Calculated properties

Task: estimate the r2SCAN+rVV10 result for a 4-atom Ag cluster on bare TaC(100) (lowest heaped or upright form).
Answer: shortest intracluster Ag–Ag distance 2.67 angstrom, shortest bond length to surface C 2.19 angstrom, Σq_Bader over the cluster atoms -0.21 e, Hirshfeld-partitioned net spin moment on the supported cluster 0.0 Bohr magnetons and metal–support adhesion energy of the whole cluster, with the free cluster held in its adsorbed shape (positive if bound) 4.63 eV

Task: estimate the r2SCAN+rVV10 result for a 3-atom Ag cluster on monolayer MoS2 (lowest heaped or upright form) (remark: the program warned about an electronic state).
Answer: shortest intracluster Ag–Ag distance 2.60 angstrom, shortest bond length to surface S 2.48 angstrom, Σq_Bader over the cluster atoms 0.48 e, Hirshfeld-partitioned net spin moment on the supported cluster 0.2 Bohr magnetons and metal–support adhesion energy of the whole cluster, with the free cluster held in its adsorbed shape (positive if bound) 1.88 eV

Task: estimate the r2SCAN+rVV10 result for cluster of 3 Ag atoms on Cu(111) (most stable three-dimensional or standing geometry).
Answer: shortest intracluster Ag–Ag distance 2.66 angstrom, shortest bond length to surface Cu 2.58 angstrom, Σq_Bader over the cluster atoms 0.01 e, Hirshfeld-partitioned net spin moment on the supported cluster 0.0 Bohr magnetons and metal–support adhesion energy of the whole cluster, with the free cluster held in its adsorbed shape (positive if bound) 4.56 eV

Q: What does DFT (PBEsol) give for cluster of 5 Ag atoms on Ti(0001) (most stable three-dimensional or standing geometry) (remark: the program warned about an electronic state; the slab's magnetism may be an artefact)?
A: The shortest intracluster Ag–Ag distance is 2.77 angstrom, the shortest bond length to surface Ti is 2.67 angstrom, the Hirshfeld-partitioned net spin moment on the supported cluster is 0.0 Bohr magnetons and the metal–support adhesion energy of the whole cluster, with the free cluster held in its adsorbed shape (positive if bound) is 9.35 eV.

Q: What does r2SCAN+rVV10 give for a supported Ag_6 cluster on bare MgO(100) (most stable three-dimensional or standing geometry)?
A: The shortest intracluster Ag–Ag distance is 2.64 angstrom, the shortest bond length to surface O is 2.45 angstrom, the Σq_Bader over the cluster atoms is -0.32 e, the Hirshfeld-partitioned net spin moment on the supported cluster is 0.0 Bohr magnetons and the metal–support adhesion energy of the whole cluster, with the free cluster held in its adsorbed shape (positive if bound) is 2.46 eV.

Q: What does r2SCAN+rVV10 give for Ag 6-atom cluster supported on TiN(111) with a complete F layer occupying the next layer of N sites (most stable three-dimensional or standing geometry) (remark: an idealized termination)?
A: The shortest intracluster Ag–Ag distance is 2.66 angstrom, the shortest bond length to surface F is 2.80 angstrom, the Σq_Bader over the cluster atoms is 0.22 e, the Hirshfeld-partitioned net spin moment on the supported cluster is 0.0 Bohr magnetons and the metal–support adhesion energy of the whole cluster, with the free cluster held in its adsorbed shape (positive if bound) is 1.00 eV.

Q: What does DFT (PBEsol) give for a 3-atom Ag cluster on a θ-TaN(0001) slab whose next N plane is replaced entirely by NH (lowest-energy flat-lying configuration) (remark: an idealized termination)?
A: The shortest intracluster Ag–Ag distance is 2.59 angstrom, the shortest bond length to surface H is 2.38 angstrom, the Σq_Bader over the cluster atoms is -0.35 e, the Hirshfeld-partitioned net spin moment on the supported cluster is 0.0 Bohr magnetons and the metal–support adhesion energy of the whole cluster, with the free cluster held in its adsorbed shape (positive if bound) is 0.99 eV.

Task: estimate the r2SCAN+rVV10 result for Ag_6/h-BN monolayer (lowest-energy flat-lying configuration).
Answer: shortest intracluster Ag–Ag distance 2.65 angstrom, shortest bond length to surface N 3.10 angstrom, Σq_Bader over the cluster atoms 0.06 e, Hirshfeld-partitioned net spin moment on the supported cluster 0.0 Bohr magnetons and metal–support adhesion energy of the whole cluster, with the free cluster held in its adsorbed shape (positive if bound) 1.12 eV

Task: estimate the r2SCAN+rVV10 result for a 2-atom Ag cluster on Si(111), with one CH3 on each top Si atom (lowest heaped or upright form) (remark: may include a change of the surface itself).
Answer: shortest intracluster Ag–Ag distance 2.53 angstrom, shortest bond length to surface H 2.23 angstrom, Σq_Bader over the cluster atoms -0.03 e, Hirshfeld-partitioned net spin moment on the supported cluster 0.0 Bohr magnetons and metal–support adhesion energy of the whole cluster, with the free cluster held in its adsorbed shape (positive if bound) 0.46 eV

Q: What does r2SCAN+rVV10 give for a 6-atom Ag cluster on Ag(111) (lowest heaped or upright form)?
A: The shortest intracluster Ag–Ag distance is 2.69 angstrom, the shortest bond length to surface Ag is 2.69 angstrom, the Σq_Bader over the cluster atoms is -0.01 e, the Hirshfeld-partitioned net spin moment on the supported cluster is 0.0 Bohr magnetons and the metal–support adhesion energy of the whole cluster, with the free cluster held in its adsorbed shape (positive if bound) is 6.89 eV.